DFT results

Compound & System & Theory & Remark & Atoms-in-molecules (AIM) charge on Hf in the ground state [e] & Bader charge on core-ionised Hf, counting the hole's positive charge [e] \\
\hline
aminated m-HfO2(001) surface with bridging NH2 and bridging OH coverages of 3.8 and 3.8 nm⁻², respectively & surface Hf atom (bonded to 5 O and N, and to Cl of the adsorbate; 1.2 Å below the adsorbate-free surface's top heavy atom) beside reacted HCl (split into Cl (on Hf) and H (on O)), coverage 0.95 × 10¹⁴ cm⁻² & r²SCAN on r²SCAN+rVV10 geometries & the surface is metastable, as it has a lower form; other products may be lower & 2.61 & 2.72 \\